r2SCAN+rVV10 predicts that Sn2CdGeSeSTe2 (Pm) (periodic 1/1 multilayer) has a density of states within about 0.4 eV of the Fermi energy of 0.157 states/eV per atom.